Computed values

| Crystal | Symmetry | Case | Theory | Calculated band gap Eg [eV] |
|---|---|---|---|---|
| W2Mo3S9Se | Cm | sheet, 1 layer | TASK | 1.9 |